First-principles data

| compound | case | theory | remark | result |
|---|---|---|---|---|
| amorphous InGaZnO4 | In atom (bonded to 5 O; to 6 O without the defect; 3.43 Å from the defect) (the lower in coupling of 2 such) at interstitial H (charge -1; as a hydroxyl; nearest metals Zn at 2.4 Å, Zn at 2.4 Å, Zn at 2.4 Å, Zn at 2.9 Å and Zn at 3.0 Å) | HSE06 on r²SCAN geometries | such values missed their lab check, which had only other elements; a learned potential made the glass; metals trap two of the electrons, and in HSE06 such forms are almost never as stable as charge +1; includes a lasting rearrangement of the glass; the sign means little, as η is near 1 | ¹¹⁵In NMR quadrupolar coupling parameter C_Q -126 MHz |
| a-In2O3 | In atom (bonded to 5 O; to 6 O without the defect; 2.74 Å from the defect) at an O vacancy (charge +2; the missing O was bonded to 4 In; nearest metals In at 2.1 Å, In at 2.2 Å, In at 2.3 Å, In at 2.7 Å and In at 3.5 Å) | DFT (r2SCAN) | such values missed their lab check, which had only other elements; a learned potential made the glass; the structure isn't a minimum in HSE06; includes a lasting rearrangement of the glass | ¹¹⁵In NMR quadrupolar coupling parameter C_Q 240 MHz; asymmetry parameter η of the electric field gradient tensor 0.45 |